In2BiTe (R-3m) | r2SCAN+rVV10 | mass per unit volume 7.90 g/cm³ | energy relative to competing phases 48 meV per atom | cohesion energy 2.78 eV atom⁻¹ | DOS at the Fermi level 0.35 per eV per atom
Cs2Li2TiO4 (P-1) | Boltzmann transport at a constant relaxation time (r2SCAN's bands fitted to HSE06's, with spin-orbit coupling) | peak thermoelectric power factor (PF) for electrons at 600 K with a constant relaxation time of 10 fs 8.3 μW/(cm K²) | peak thermoelectric power factor (PF) for electrons along the most favorable axis at 600 K with a constant relaxation time of 10 fs 12.6 μW/(cm K²) | (S²σ)_max for hole doping (CRTA, τ = 10 fs, T = 600 K) 11.2 μW/(cm K²) | (S²σ)_max for hole doping along the highest-PF axis (CRTA, τ = 10 fs, T = 600 K) 19.0 μW/(cm K²) | electron conductivity effective mass at n = 10²¹ cm⁻³ and 600 K 1.38 m_e | Seebeck coefficient at 600 K and an electron concentration of 10²¹ cm⁻³ in the constant relaxation time approximation -41.5 μV K⁻¹
As2O5 (P212121) | r2SCAN+rVV10 | net magnetic moment μ 0.0 μB per atom
ordered Mg0.5Hg0.5Te (I-42d), temperature: 300 | Boltzmann equation in r2SCAN+rVV10 | isotropically averaged lattice contribution to the thermal conductivity at 300 K (vdW-corrected r2SCAN) 0.70 W/m·K | r2SCAN BTE phonon thermal conductivity κph in the direction of poorest heat conduction at 300 K 0.64 W/m·K | lattice thermal conductivity anisotropy ratio κ_max/κ_min at 300 K (BTE, r2SCAN) 1.08 | average phonon broadening relative to mode frequency at 300 K from the BTE with the r2SCAN functional 4.97 % | off-diagonal share of the lattice thermal conductivity at 300 K from r2SCAN Boltzmann transport 12.99 %
Al4Te3S (P63mc) | r2SCAN+rVV10 | volume 29 A^3/atom
Zr2Cr4Si5 (Ibam) | r²SCAN | net magnetic moment μ 0.0 μB per atom
AgCuCdSiTe4 (I-4) | r2SCAN+rVV10 | volume 29 A^3/atom
Sr6Sb3O (Cmc21) | r2SCAN+rVV10 | shear elastic modulus 12 GPa | tensile modulus 32 GPa
PtB (R-3m), (10-17) surface | r2SCAN+D4 | surface energy per unit area 2.1 J m⁻²
Cd(SH)Br (P63mc) | an optimally tuned hybrid (PBE-based) | tuned short-range Hartree–Fock exchange fraction 37.7 % | Wannier spread Ω of the orbital used for tuning 2.19 Å²
SrRh12B6 (R-3m), (0001) surface | r²SCAN | surface energy per unit area 2.0 J m⁻²
Zr2GeTe (R3m) | r²SCAN | volume 23 A^3/atom
Ti5NbC5 (C2/m) | r²SCAN | λ × mean-squared phonon energy from r2SCAN (SOC correction included, if any) 839 meV² | ω_log (r2SCAN, with any SOC correction) 42.3 meV | thermodynamic critical field Hc at 0 K 0 mT
ZrRu3B (Pm-3m) | r²SCAN | mass per unit volume 9.74 g/cm³ | energy relative to competing phases 8 meV per atom | cohesion energy 6.65 eV atom⁻¹ | DOS at the Fermi level 0.42 per eV per atom
CuMg2AlSe4 (I-42m) | r²SCAN | enthalpy of formation -1.1 eV atom⁻¹
CaPaF6 (Fm-3m) | r²SCAN | compression modulus 56 GPa